DFT results

NH$_2$- and NH-covered beta-phase Si$_3$N$_4$(0001) (6.0 and 6.0 per nm², respectively), N atom (in F4H2MoN; bonded to 2 H and Mo) of the adsorbed product of the step N-MoF5* + NH3 → N-MoF4(NH2)* + HF (earlier: MoF6 binds at N-H and loses F as HF), adsorbed at a surface density of 0.67 × 10¹⁴ per cm² by HSE06 ΔSCF on r2SCAN+rVV10 geometries (remark: its lab check passed, but had no case like this; the product may have lower forms; less sure, as electrons probably drifted into a level that the hole pulls down) -> N 1s XPS binding energy referred to the vacuum level of the surface before adsorption and calibrated to a single measured peak 402.00 eV, N 1s chemical shift referenced to the substrate's own N 1s line 1.56 eV
(101) surface of α-cristobalite SiO$_2$ with a single-silanol density of 4.9 nm⁻², N atom (in C4H12NSi; bonded to 2 C and Si; accepting an H bond from O) of the adsorbed product of the step O-H* + SiMe2(NMe2)2 → O-SiMe2(NMe2)* + HNMe2, adsorbed at a surface density of 0.61 × 10¹⁴ per cm² by HSE06 ΔSCF on r2SCAN+rVV10 geometries (remark: its lab check passed, but had no case like this; the product may have lower forms) -> N 1s XPS binding energy referred to the vacuum level of the surface before adsorption and calibrated to a single measured peak 404.61 eV